Computed values

Q: What does r²SCAN give for Cl_C (site 3 of 3) in Ti₄Hf₄C₅ in R3m (1 in every 10 substituted)?
A: The average DOS within approximately ±0.4 eV of the Fermi level is 0.412 states/eV per atom.

Task: estimate the r²SCAN result for a sheet of PtTa2Se6.
Answer: lattice parameter a 3.409 angstrom, cell parameter along the b axis 19.05 angstrom and distance between the outermost atomic planes 3.866 angstrom

Q: What does PET-OMat-S (machine-learned potential) give for MnTi₉Ge₇ in P-31m (far configuration)?
A: The pair interaction energy E_int (negative values indicate attraction) is -0.072 eV.

Task: estimate the HSE result for In_Tl in TlLuS₂ in R-3m (1 in every 7 substituted) (remark: doubtful: it includes the strain energy of another functional's geometry).
Answer: substitutional energy 0.4 eV

Task: estimate the r2SCAN+SOC result for BaInP in P4/nmm.
Answer: volume per atom 33 Å^3/atom

Q: What does PET-MAD-S 1.6 (machine-learned potential) give for W₅MoBa₂Se₆ in Pm?
A: The E_form is -0.8 eV/atom.

Q: What does SevenNet-0 (machine-learned potential) give for Ni₆Sc₂Ge in C2/m?
A: The volume per atom is 14 Å^3/atom.

Task: estimate the r²SCAN result for Au2Al in Cmc21.
Answer: calculated band gap Eg 0.0 eV
Experimentally, Au2Al (phase not stated) has a band gap of 0 eV (metallic, no gap).